First-principles data

Q: What does fully quasi-harmonic phonons in HSE06 (with r2SCAN's k-mesh correction) give for magnesium orthostannate (Pbam, No. 55)?
A: The directionally averaged coefficient of linear thermal expansion at 300 K from HSE06 within the full quasiharmonic approximation is 8.2 ×10⁻⁶ K⁻¹.

Task: estimate the fully quasi-harmonic phonons in HSE06 (with r2SCAN's k-mesh correction) result for Ba3(BO3)As (P63/mmc).
Answer: directionally averaged coefficient of linear thermal expansion at 300 K from HSE06 within the full quasiharmonic approximation 15.7 ×10⁻⁶ K⁻¹